crystal; system; theory; remark; E_rel of the parent crystal (reference: bulk monoclinic P21/c) [meV per cation]
polar o-phase (Pca21) HfO2 (011) film with 16 layers of metal ions and vacuum on both sides; polar axis c, bare, faces named by its polarization as cut; r2SCAN on r2SCAN+rVV10 geometries; not checked against measurements; 61.7
vacuum-separated ZrO2 (011) slab containing 7 cation planes and constructed from the nonpolar orthorhombic structure (space group Pbcn); indexed on a 5.0 × 5.6 × 5.2 Å cell, bare; HSE06 on r2SCAN+rVV10 geometries; not checked against measurements; 112.1
slab model of the antipolar orthorhombic Pbca Hf0.5Zr0.5O2 (211) surface (free-standing, 2 cation layers); indexed on a 10.0 × 5.2 × 5.1 Å cell, Hf and Zr in alternate planes, bare; r2SCAN+rVV10; not checked against measurements; 21.6